According to r2SCAN+rVV10//rev-vdW-DF2, Ru(chd)(CO)3 adsorbed on Ru(10-15) (chd: 1,3-cyclohexadiene) (remark: the same calculation in rev-vdW-DF2 missed its lab check on binding energies; some starts fell apart, so it may be short-lived) has a ΔG_ads (harmonic approximation, 200 °C, 10 Pa) of -3.12 eV, a ΔG_ads (harmonic approximation, 300 °C, 10 Pa) of -2.77 eV and a ΔG_ads (harmonic approximation, 400 °C, 10 Pa) of -2.43 eV.

At the optB88-vdW//rev-vdW-DF2 level, the MoOI adsorbate on a Mo/Si-terminated (110) slab of tetragonal MoSi2 (remark: the same calculation in rev-vdW-DF2 missed its lab check on binding energies) shows a ΔG_ads (harmonic approximation, 200 °C, 10 Pa) of -4.06 eV, a ΔG_ads (harmonic approximation, 300 °C, 10 Pa) of -3.75 eV and a ΔG_ads (harmonic approximation, 400 °C, 10 Pa) of -3.46 eV.

At the rev-vdW-DF2 level, HCHO adsorbed on the Al-terminated Al3Ti(110) surface (remark: this method missed its lab check on binding energies) shows a ΔG_ads (harmonic approximation, 200 °C, 10 Pa) of -0.28 eV, a ΔG_ads (harmonic approximation, 300 °C, 10 Pa) of -0.02 eV and a ΔG_ads (harmonic approximation, 400 °C, 10 Pa) of 0.24 eV.

At the optB88-vdW//rev-vdW-DF2 level, IrCl(CO)3* on Si-terminated IrSi(011) (setting with b < a < c) (remark: the same calculation in rev-vdW-DF2 missed its lab check on binding energies; some starts fell apart, so it may be short-lived) shows a ΔG_ads (harmonic approximation, 200 °C, 10 Pa) of -1.47 eV, a ΔG_ads (harmonic approximation, 300 °C, 10 Pa) of -1.18 eV and a ΔG_ads (harmonic approximation, 400 °C, 10 Pa) of -0.90 eV.

According to RPBE//rev-vdW-DF2, AlI adsorbed on the Al/Co-terminated CoAl(110) surface (remark: the same calculation in rev-vdW-DF2 missed its lab check on binding energies) has a ΔG_ads (harmonic approximation, 200 °C, 10 Pa) of -1.42 eV, a ΔG_ads (harmonic approximation, 300 °C, 10 Pa) of -1.17 eV and a ΔG_ads (harmonic approximation, 400 °C, 10 Pa) of -0.92 eV.

At the optB88-vdW//rev-vdW-DF2 level, CH3 adsorbed on the Al-terminated RuAl(100) surface (remark: the same calculation in rev-vdW-DF2 missed its lab check on binding energies) shows a ΔG_ads (harmonic approximation, 200 °C, 10 Pa) of -1.22 eV, a ΔG_ads (harmonic approximation, 300 °C, 10 Pa) of -1.00 eV and a ΔG_ads (harmonic approximation, 400 °C, 10 Pa) of -0.78 eV.

According to optB88-vdW//rev-vdW-DF2, adsorbed CH3I on Ir(111) (remark: the same calculation in rev-vdW-DF2 missed its lab check on binding energies) has a ΔG_ads (harmonic approximation, 200 °C, 10 Pa) of 0.08 eV, a ΔG_ads (harmonic approximation, 300 °C, 10 Pa) of 0.31 eV and a ΔG_ads (harmonic approximation, 400 °C, 10 Pa) of 0.53 eV.

At the optB88-vdW//rev-vdW-DF2 level, SiH2I2 adsorbed on Ru/Si-terminated CsCl-type RuSi(110) (remark: the same calculation in rev-vdW-DF2 missed its lab check on binding energies) shows a ΔG_ads (harmonic approximation, 200 °C, 10 Pa) of -0.44 eV, a ΔG_ads (harmonic approximation, 300 °C, 10 Pa) of -0.18 eV and a ΔG_ads (harmonic approximation, 400 °C, 10 Pa) of 0.09 eV.

At the optB88-vdW//rev-vdW-DF2 level, adsorbed CH3C(CH2)CH3 on Rh(111) (remark: the same calculation in rev-vdW-DF2 missed its lab check on binding energies) shows a ΔG_ads (harmonic approximation, 200 °C, 10 Pa) of 0.02 eV, a ΔG_ads (harmonic approximation, 300 °C, 10 Pa) of 0.29 eV and a ΔG_ads (harmonic approximation, 400 °C, 10 Pa) of 0.55 eV.

According to optB88-vdW//rev-vdW-DF2, the TiI3–TiSi2(131) adsorption system (Strukturbericht C54 substrate, Si/Ti termination, Miller indices in the a < b < c setting) (remark: the same calculation in rev-vdW-DF2 missed its lab check on binding energies) has a ΔG_ads (harmonic approximation, 200 °C, 10 Pa) of -3.08 eV, a ΔG_ads (harmonic approximation, 300 °C, 10 Pa) of -2.79 eV and a ΔG_ads (harmonic approximation, 400 °C, 10 Pa) of -2.50 eV.

At the optB88-vdW//rev-vdW-DF2 level, CH3I adsorbed on Mo(110) (remark: the same calculation in rev-vdW-DF2 missed its lab check on binding energies) shows a ΔG_ads (harmonic approximation, 200 °C, 10 Pa) of -0.16 eV, a ΔG_ads (harmonic approximation, 300 °C, 10 Pa) of 0.06 eV and a ΔG_ads (harmonic approximation, 400 °C, 10 Pa) of 0.28 eV.

According to RPBE//rev-vdW-DF2, N2H4 adsorbed on the nitrogen-terminated (10-11) face of epsilon-phase TaN (remark: the same calculation in rev-vdW-DF2 missed its lab check on binding energies) has a ΔG_ads (harmonic approximation, 200 °C, 10 Pa) of 0.16 eV, a ΔG_ads (harmonic approximation, 300 °C, 10 Pa) of 0.42 eV and a ΔG_ads (harmonic approximation, 400 °C, 10 Pa) of 0.68 eV.

According to r2SCAN+rVV10//rev-vdW-DF2, SiHCl3/HfSi(210) (Si termination, lattice parameters b < c < a) (remark: the same calculation in rev-vdW-DF2 missed its lab check on binding energies; some starts fell apart, so it may be short-lived) has a ΔG_ads (harmonic approximation, 200 °C, 10 Pa) of -0.48 eV, a ΔG_ads (harmonic approximation, 300 °C, 10 Pa) of -0.22 eV and a ΔG_ads (harmonic approximation, 400 °C, 10 Pa) of 0.03 eV.

According to r2SCAN+rVV10//rev-vdW-DF2, SiCl3OCH(CH3)2 adsorbed on the Si/Ti-terminated Ti5Si3(0001) surface (remark: the same calculation in rev-vdW-DF2 missed its lab check on binding energies; run without spin, with rev-vdW-DF2's change with spin added; the program warned about an electronic state; some starts fell apart, so it may be short-lived) has a ΔG_ads (harmonic approximation, 200 °C, 10 Pa) of -1.16 eV, a ΔG_ads (harmonic approximation, 300 °C, 10 Pa) of -0.88 eV and a ΔG_ads (harmonic approximation, 400 °C, 10 Pa) of -0.60 eV.

According to r2SCAN+rVV10//rev-vdW-DF2, SiCl3CH3 adsorbed on the Si-terminated NiSi2(111) surface (remark: the same calculation in rev-vdW-DF2 missed its lab check on binding energies) has a ΔG_ads (harmonic approximation, 200 °C, 10 Pa) of 0.78 eV, a ΔG_ads (harmonic approximation, 300 °C, 10 Pa) of 1.02 eV and a ΔG_ads (harmonic approximation, 400 °C, 10 Pa) of 1.25 eV.

At the optB88-vdW//rev-vdW-DF2 level, Zn(C2H5)F adsorbed on W(110) (remark: the same calculation in rev-vdW-DF2 missed its lab check on binding energies; an adsorbate has partly split) shows a ΔG_ads (harmonic approximation, 200 °C, 10 Pa) of -0.94 eV, a ΔG_ads (harmonic approximation, 300 °C, 10 Pa) of -0.71 eV and a ΔG_ads (harmonic approximation, 400 °C, 10 Pa) of -0.47 eV.